compound  system  functional  remark  result
interstitial oxygen in amorphous indium gallium zinc oxide (In:Ga:Zn = 2:1:3)  at a site where it rests at charge 0 as a peroxide ion, with O bonded to In at 2.16 Å, In at 2.25 Å, In at 2.29 Å, and O bonded to Zn at 2.07 Å, Zn at 2.10 Å, Fermi level at the conduction band minimum, against ½O2  DFT-r2SCAN  a learned potential made the glass; not checked against measurements, and a related check on crystals missed; one site in one model  formation energy at charge 0 0.81 eV
Mo(C6H6)_ads on molybdenum (110)  -  r²SCAN+rVV10//rev-vdW-DF2  the same calculation in rev-vdW-DF2 missed its lab check  formation energy with Mo(s), CH4(g) and H2(g) as reference states 5.63 eV
RuO* on O-precovered Ru(0001), 3.9 O nm⁻²  1.02 nm² surface supercell  r²SCAN+rVV10//rev-vdW-DF2  the same calculation in rev-vdW-DF2 missed its lab check on clean surfaces  formation energy with Ru(s), H2O(g) and H2(g) as reference states 2.16 eV; change in adsorption energy relative to the clean surface (positive = weaker binding) 0.85 eV
adsorbed RhO(acac) on the rhodium (111) surface  acac: acetylacetonate  r²SCAN+rVV10//rev-vdW-DF2  the same calculation in rev-vdW-DF2 missed its lab check; the slab's lower magnetic state isn't used  E_form using solid Rh and CH4, H2O and H2 gases as references 5.80 eV
atomic boron adsorbed on CoAl(110) exposing both Al and Co atoms  -  optB88-vdW//rev-vdW-DF2  the same calculation in rev-vdW-DF2 missed its lab check  formation energy referenced to gas-phase BH3 and H2 -0.86 eV
CH3N(CH2)CHCHN(CH3)CH3 adsorbed on δ-Ni2Si(100) (b < a < c setting) with Ni termination  -  rev-vdW-DF2  this method missed its lab check  energy of formation from CH4(g), NH3(g) and H2(g) 4.80 eV
Ti(CH3)Cp2 adsorbed on Si-terminated C54-TiSi2(111)  -  RPBE//rev-vdW-DF2  the same calculation in rev-vdW-DF2 missed its lab check; some starts fell apart, so it may be short-lived  formation energy with Ti(s), CH4(g) and H2(g) as reference states 12.51 eV
SiH2(ads) on Si-terminated MoSi2(112), tetragonal phase  -  RPBE//rev-vdW-DF2  the same calculation in rev-vdW-DF2 missed its lab check  formation energy referenced to gas-phase SiH4 and H2 -0.24 eV